Calculations on BaAuGa in No. 194 with DFT (r2SCAN) yield a mass density of 7.83 g/cm3, an energy of cohesion of 3.42 eV per atom and a density of states at the Fermi level of 0.866 per eV per atom.